{"compound": "AgCrSeTe", "space_group": "Cm", "method": "DFT (PBEsol)", "volume [Å³/atom]": 23.0}
{"compound": "AlInGa₄Se₃S₃", "space_group": "Cm", "method": "PBE+D3(BJ)", "volume [Å³/atom]": 23.7}
{"compound": "In₅AlP₆", "space_group": "Pm", "method": "PET-OMat-S (machine-learned potential)", "volume [Å³/atom]": 25.4}
{"compound": "Ti₃SiO₈", "space_group": "Immm", "method": "MACE-MPA-0+D3(BJ) (machine-learned potential)", "volume [Å³/atom]": 9.8}